monoclinic ZrO2, defect pair of a F interstitial and a Nb atom occupying a Zr lattice site, charge -1, spin 1/2, about C1 symmetry, nucleus: Zr with 7 O at 2.04 to 2.30 Å, 3.8 Å from the atom with the most spin by PBEsol on HSE06 geometries (remark: hardly checked against measurements for such a metal; the isotropic part is numerically unsure by about 3 MHz; the isotropic part lacks core polarization) → ⁹¹Zr isotropic hyperfine coupling constant -7.72 MHz
hafnium zirconium oxide (HfZrO4) (Pc, no. 7), defect pair of an O-site vacancy and an Y atom occupying a Hf lattice site, polar orthorhombic phase, Hf and Zr in alternate (001) planes, charge 0, spin 1/2, on the O site with 2 Hf and 1 Zr at a mean 2.11 Å, about C1 symmetry, nucleus: Zr with 7 O at 2.04 to 2.28 Å, 3.54 Å from the atom with the most spin by DD-PBE0 on HSE06 geometries (remark: the isotropic part is numerically unsure by about 3 MHz; the isotropic part lacks core polarization) → ⁹¹Zr isotropic hyperfine coupling constant -12.6 MHz